We ran RPBE//rev-vdW-DF2 on the reaction Ru(C2H5)Cp(CO)2* → RuCp(CO)2* + C2H5* on Ru(10-15) (remark: this method puts whole depositions too far uphill) and found that its reaction energy (each species adsorbed separately) is -2.00 eV. When Al at the Ti position (Al_Ti) in rutile titanium(IV) oxide in P4_2/mnm (charge +1, spin 1, about Cs symmetry, nucleus: O with 2 Ti at 1.87 to 2.06 Å and 1 Al at 1.92 Å, 2.66 Å from the atom with the most spin) is calculated with DFT-HSE06, the isotropic ¹⁷O hyperfine coupling a is -6.62 MHz, the axial ¹⁷O hyperfine coupling b (A∥ = a + 2b) is 2.66 MHz, the quadrupole coupling eQVzz/h of ¹⁷O is -2.10 MHz, the field-gradient asymmetry η is 0.69, the net spin on the atom (in its Voronoi cell) is 0.057 electrons and the net s spin on the atom (in its PAW sphere) is 0.002 electrons. We ran RPBE on rescaled rev-vdW-DF2 geometries on a single germanium atom substituted into the iridium lattice 3.8 Å beneath the (100) face (remark: the same calculation in rev-vdW-DF2 missed its lab check on pure metals; the real surface reconstructs, unlike this one) and found that its substitution energy (Ge taken from solid Ge, Ir returned to solid Ir) is 0.55 eV. When Mo diffusion by exchange with a vacancy in NbC (columbium carbide) in Fm-3m (Nb-site substitutional–vacancy pair, vacancy also on the Nb site) is calculated with PBEsol on r2SCAN geometries (remark: not checked against measurements; the ideal crystal is unstable in this method), the solute-vacancy binding energy (positive if they attract) is 0.12 eV. We ran r2SCAN + transition-state theory with a kT/h prefactor on an O vacancy near the interface of amorphous SiO2 on amorphous InGaZnO4 (model 2) (1.3 Å into the amorphous InGaZnO4 from interface 2, total charge +1, reaction: H in the O vacancy → the vacancy + H on a nearby anion) (remark: one path at one site in one model; the products have a lower arrangement; not checked against measurements) and found that its log10 of the zero-point-corrected reverse rate per second (at 125 °C) is 5.6 and its log10 of the zero-point-corrected reverse rate per second (at 400 °C) is 8.8. We ran r2SCAN+rVV10 with PBEsol's Born charges and ε∞ on La-substituted rutile TiO2 (8-f.u. supercell, 2 La_Ti, 1 oxygen vacancy) (lowest-energy configuration sampled, (110) thin film at 0% biaxial epitaxial strain, space group P1, axes referred to ideal rutile with a ≤ b, monodomain at 0 K and constant strain) (remark: this method missed its lab check; the rutile cell is partly reconstructed; for one orientation of the dopants; undoped rutile TiO2 comes out much too soft) and found that its mean static permittivity is 23.7, its static permittivity normal to the film is 13.9, its static permittivity along a is 22.7, its static permittivity along b is 23.4 and its static permittivity along c is 25.1. When an isolated pair of neutral Sc and Sr atoms (lowest electronic state found, relative to the separate atoms) is calculated with scalar-relativistic PBE0 (remark: not checked against measurements), the interaction energy (2 Å apart) is 3.583 eV, the interaction energy (2.2 Å apart) is 1.970 eV, the interaction energy (2.4 Å apart) is 1.172 eV, the interaction energy (2.6 Å apart) is 0.538 eV, the interaction energy (2.8 Å apart) is 0.127 eV and the interaction energy (3 Å apart) is -0.071 eV. When the gas-phase dissociative ionization e⁻ + 4-MeC6H4NH2 → C7H7⁺ (SMILES Cc1cc[c]cc1) + NH2 + 2 e⁻ (parent molecule: 4-methylaniline) is calculated with ωB97M-V//ωB97X-D3(BJ), the thermochemical threshold energy at 0 K is 12.44 eV. We ran PBE0-D3(BJ) on r2SCAN+rVV10 geometries on the reaction Si-C + H2S → Si-SH + H-C of one molecule with one Si-C bond in amorphous SiCN:H with a hydrogen content of 39 at.% (simulation cell Si36N22C28H54) (min. found across such bonds) (remark: barely checked against measurements; the glass is a bond-switching model; probably about 0.2 eV too low, to judge by coupled cluster on molecules; a higher saddle may lie on the way) and found that its transition-state energy (relative to the free gas and the empty glass) is 0.60 eV. When Sn_2 cluster on the clean Ta-terminated θ-TaN(0001) surface (most stable structure located, not reacted with the substrate) is calculated with r2SCAN+rVV10 (remark: this method missed its lab check; the program warned about an electronic state; the slab's magnetism may be an artefact), the binding energy per atom against isolated adatoms (positive if bound) is 0.15 eV, the energy to detach one atom as an isolated adatom is 0.29 eV and the binding energy per atom against free atoms (positive if bound) is 4.89 eV. We ran DFT-PBEsol on tetragonal (P42/nmc) Hf0.5Zr0.5O2 with Ni on 9.38% of the cation sites and compensating vacancies on 4.69% of the O sites (stress-free, one quasi-random Zr15Hf14Ni3O61 cell) (remark: not checked against measurements; the tetragonal cell is distorted, and is tetragonal only on average) and found that its mean optical permittivity is 5.45. When C on N's site next to P on Si's site in β-Si3N4 in P63/m (in its lowest form at each charge) is calculated with DFT-r2SCAN (remark: the pair may not be bound; not checked against measurements), the transition level above valence band (0/-2) is 4.10 eV, the pressure coefficient of the transition level's height above the valence band (0/-2) is 19 meV/GPa and the pressure coefficient of the transition level's depth below the conduction band (0/-2) is -4 meV/GPa. We ran LC-ωPBE-D3(BJ)/SMD//B3LYP-D4 on the breaking of the Si-N bond by F⁻(aq) in silicon nitride modeled as the cluster Si(NH2)2F-NHSiH3 (no further explicit waters, etchant at 1 mol/L, associative path) (remark: this method missed its lab check; with so few waters the separated reactants lie too high, so the etchant seems too reactive; ωB97M-V's Si-N barriers are far below those from measured etch rates) and found that its Gibbs energy barrier at 25 °C (largest rise from the reactants or any minimum reached first) is 136.6 kJ/mol and its log10 of the Eyring rate per bond in s⁻¹ (25 °C, 1 mol/L of etchant) is -11.1. We ran DD-r2SCAN on S at the O position (S_O) in InGaZnO4 (indium gallium zinc oxide) in P2/m (cation-ordered model, O sublattice site surrounded by 1 Ga + 3 In at 2.15 Å on average, spin moment 1 μB at charge +1 and 0 μB at charge 0, higher-energy local minimum at charge +1) (remark: one charge is never the lowest (negative U)) and found that its transition level above valence band (+1/0) is 0.99 eV and its transition level below conduction band (+1/0) is 3.10 eV. We ran DFT-HSE06 on Mn in an interstitial position (Mn_i) in 2H-tungsten(IV) selenide and found that its distance from the Mn atom to its nearest neighbour, Se (charge +2) is 2.58 Å and its distance from the Mn atom to its nearest neighbour, Se (charge +1) is 2.58 Å. We ran r2SCAN+rVV10 on single Co atom on Se-deficient freestanding monolayer InSe, one Se atom removed from the top surface (adatom arriving from the upper side, at its relaxed position, 63-atom periodic layer) and found that its highest filled level relative to the vacuum (on the atom's side) is -5.35 eV and its lowest empty level relative to the vacuum (on the atom's side) is -4.53 eV.